DFT results

At the PET-MAD-S 1.6 (machine-learned potential) level, AgGa3As2Te2 in P-4m2 shows a stiffness matrix element C44 of 28.34 GPa, a ν_VRH of 0.297, a speed of sound (longitudinal, polycrystalline) of 3.905 km/s, an aggregate shear-wave velocity VS of 2.100 km/s and a θD^el of 233.8 K.
At the HSE level, In6AlP6Sb in R3m shows an average volume per atom of 26.1 Å³ per atom.
According to HSE06+D3(BJ), SbSeCl in P63mc has a formation energy per atom of -0.54 eV per atom.
According to r²SCAN, K2Li2PbO4 in #12 has an average volume per atom of 13.5 Å³ per atom.
According to r2SCAN+SOC, Ta3Ru in Fm-3m has a density of states within about 0.2 eV of the Fermi energy of 0.553 states/eV per atom, a mean magnitude of the group velocity on the Fermi surface of 5.128 10⁵ m/s and a total-energy difference E − E_P4/mmm of 78.29 meV/atom.
At the r²SCAN level, alpha-PbO2-type GeO2 in #60 (+0.75% biaxial strain in the (001) plane) shows a length of lattice vector a of 4.343 Å, a cell length b of 5.366 Å, a c lattice constant of 4.746 Å, a mass density of 6.284 g/cm³, an average distance from each atom to its closest neighbor of 1.873 Å and a minimum distance from O to its nearest neighbors of 1.873 Å. In the lab, unstrained GeO2 (phase not stated) shows a density of 4.25 g/cm³.
According to HSE12s, AcSeBr in #129 has a calculated energy gap of 3.48 eV.
According to r²SCAN, CuAg3Br4 in #215 has a me* of 0.21 mₑ.
According to DFT-LDA, Sb3PS2Se4 in #8 has a formation energy per atom of -0.20 eV per atom.
According to MACE-MPA-0 (machine-learned potential), HfPd3Zn2 in #123 (remark: without LO-TO splitting) has a maximum zone-center phonon frequency (no LO-TO splitting) of 182 cm-1.
According to vdW-DF3-opt1, TiZn5 in P2/m has a density of states within about 0.4 eV of the Fermi energy of 0.455 states/eV per atom.
At the HSE level, Y2TiNbGe2 in #115 shows an aggregate shear-wave velocity VS of 3.196 km/s and a θD^el of 382.8 K.
According to LAK, Hf2GaN in #194 (+1% uniaxial strain along [1-100]) has a calculated energy gap of 0.00 eV.
According to GGA-PBEsol, Rh4Ni in #87 has a density of states within about 0.2 eV of the Fermi energy of 1.494 states/eV per atom, a VRH shear modulus G of 148.3 GPa, an aggregate Young's modulus Y (VRH) of 378.6 GPa, a stiffness matrix element C11 of 449.1 GPa, a stiffness matrix element C12 of 185.5 GPa and a stiffness matrix element C13 of 214.0 GPa.
According to GGA-PBEsol, Y2C3N6 in #12 has a VRH shear modulus G of 45.37 GPa, an aggregate Young's modulus Y (VRH) of 119.5 GPa, a ν_VRH of 0.317, a speed of sound (longitudinal, polycrystalline) of 6.851 km/s, an aggregate shear-wave velocity VS of 3.549 km/s and a θD^el of 509.8 K.
At the r2SCAN+D4 level, AuAlS2 in #166 shows a formation energy per atom of -0.91 eV per atom.